1. otherwise pristine 2×1-reconstructed silicon (001) surface, band of the Si-H stretch of SiH bonded to Ge and two Si (one mode per cell) at the reacting site before the step H* + H* → H2(g) (at the two atoms of one dimer (Si-H and Ge-H)), 2.4 nm² supercell: GGA-PBEsol vibrational frequency in the harmonic approximation 2104 1/cm
2. α-cristobalite SiO2(101) surface with 4.9 single silanol groups per nm², band of the Hf-O stretch of O bonded to Hf and Si (mixed with the O-Si stretch of SiH3 bonded to O; one mode per cell) at the reacting site after the step Hf-O-H* + SiH3(NiPr2) → Hf-O-SiH3* + HNiPr2 (earlier: HfCl4 binds at O-H and loses Cl as HCl, then H2O replaces the grafted group's Cl with OH, releasing HCl (three times)), 1.6 nm² supercell: r2SCAN+rVV10 (remark: such values missed their lab check in r2SCAN+rVV10; the product may have lower forms; less sure, as it couples to atoms that were held) vibrational frequency in the harmonic approximation 391 1/cm, harmonic frequency of the deuterated isotopologue (D replacing H) 372 1/cm